First-principles data

crystal & symmetry & system & method & result & experimental value \\
\hline
tetragonal EuAu2P2 & I4/mmm & - & r2SCAN meta-GGA & ΔHf -0.51 eV per atom & - \\
SrBiO2I & C2/m & - & HSE06 hybrid DFT & calculated band gap Eg 4.12 eV & - \\
CoCl2 & Cmce & - & DFT (PBE) & net spin moment 0.00 μB per atom & - \\
Cs5GdO4 & Cm & - & DFT (PBE) & volume 30.3 Å³ per atom & - \\
monoclinic CuMn2F6 & P2_1/c & - & r²SCAN+U & theoretical density 4.26 g/cc; ΔE vs. competing phases 15 meV/atom & - \\
Cs3Co3FeO8 & P2 & - & r²SCAN+U & volume 19.1 Å³ per atom & - \\
monoclinic Hf2SbS5Br & Pc & - & DFT (PBE) & net spin moment 0.00 μB per atom & - \\
orthorhombic SrCrHO2 & C222_1 & - & DFT (PBE) & volume 11.8 Å³ per atom & - \\
hexagonal Mn3Cu3GeAs2 & P-62m & double counting: fixed, kelvin: 600 & PBEsol+DMFT at 600 K with a fixed double counting & minimum of the magnetic-ion character at the VBM and at the CBM (DMFT, 0 if gapless or if the gap is set by a wide band) 0.0 % & - \\
FeO(OH) & Pca21 & - & r2SCAN meta-GGA & bulk elastic modulus 154 GPa & FeO(OH) (goethite, Pnma): bulk modulus = 129 GPa (powder, 298 K, synchrotron XRD) \\
rhombohedral BeSiF6 & R-3 & - & r²SCAN0 & volume 9.0 Å³ per atom & - \\
tetragonal KLa2GaS5 & I4/mcm & - & r²SCAN+rVV10 & net spin moment 0.00 μB per atom & - \\
orthorhombic U2ReIr & Pmm2 & - & r2SCAN meta-GGA & net spin moment 0.01 μB per atom & - \\
SrAuGa2Si & I4mm & - & DFT (PBE) & ΔHf -0.50 eV per atom & - \\
PdSeS & Cm & - & HSE06 hybrid DFT & calculated band gap Eg 0.00 eV & PdSeS (PdS2 type): band gap = 0.65 eV \\
rhombohedral Bi4TeS2 & R3m & - & r2SCAN meta-GGA & net spin moment 0.00 μB per atom & - \\
monoclinic Fe3NiAs4 & Pm & - & r2SCAN meta-GGA & volume 14.0 Å³ per atom & - \\
orthorhombic Pb2O3(010) & Pmn2_1 & - & r²SCAN+rVV10 & ionization potential (semilocal DFT) 5.14 eV; depth of the conduction band minimum below the vacuum level in semilocal DFT 3.82 eV & - \\
orthorhombic AgZn2(PO4)2 & Pmna & - & r2SCAN meta-GGA & net spin moment 0.00 μB per atom & - \\
tetragonal Ba(BF4)2 & P422 & - & HSE06 hybrid DFT & calculated direct gap Eg^dir 9.52 eV & - \\
OsSbTe & P21/c & - & r2SCAN meta-GGA & theoretical density 10.82 g/cc; cohesion energy 4.44 eV per atom & density = 10.96 g/cm³ (arsenopyrite type, 298 K, X-ray density) \\
Li8Sm3Hg5 & C2 & - & r2SCAN meta-GGA & theoretical density 7.56 g/cc; total DOS at the Fermi energy 0.503 per eV per atom & - \\
NaLi2ScBr6 & C2 & - & r²SCAN+rVV10 & theoretical density 3.56 g/cc; ΔE vs. competing phases 4 meV/atom; cohesion energy 3.58 eV per atom & - \\
tetragonal Tl4BaSI4 & I4/m & - & HSE06 hybrid DFT & calculated band gap Eg 2.80 eV & - \\